Computed values

According to GGA-PBEsol, a P dopant on an O site (next to 2 Ti) in Ti2ZrBa3O9 (Amm2) (P doping level: 11.1%) (remark: doubtful) has a total spin magnetic moment of the cell of 0.059 μB and a largest local spin magnetic moment μ_spin of 0.018 μB.